Crystal; Case; Functional; Remark; Result
(0001) surface of α-quartz (SiO2) with 9.7 geminal silanol groups per nm²; "N atom (in C12H33HfN4; bonded to H, 2 C and Hf; donating an H bond to O) of reacted Hf(NEtMe)4 (turned into C12H33HfN4 (with H from the slab, on O)), adsorbate coverage of 0.70 per nm²"; r²SCAN ΔSCF on r²SCAN+rVV10 geometries; "its lab check passed, but had no case like this; other products may be lower"; binding energy E_b of the nitrogen 1s level with respect to the vacuum level of the surface without adsorbates (calibrated to one measured line) 405.40 eV
(0001) surface of β-Si3N4 with NH2 and NH coverages of 6.0 and 6.0 nm⁻²; "surface N atom (bonded to H and Si, and to Si of the adsorbate; donating an H bond to N; level with the adsorbate-free surface's top heavy atom) beside the adsorbed product of the step N-SiH2Cl* + H → N-SiHCl* + H2 (earlier: SiH2Cl2 binds at N-H and loses Cl as HCl), adsorbate coverage of 0.67 per nm²"; r²SCAN ΔSCF on r²SCAN+rVV10 geometries; "its lab check passed, but had no case like this; the product may have lower forms"; "binding energy E_b of the nitrogen 1s level with respect to the vacuum level of the surface without adsorbates (calibrated to one measured line) 401.62 eV; ΔBE(N 1s) vs. the substrate peak 1.20 eV; N 1s initial-state shift vs. the substrate line 0.88 eV; N 1s XPS shift due to final-state effects, measured from the substrate's own peak 0.32 eV"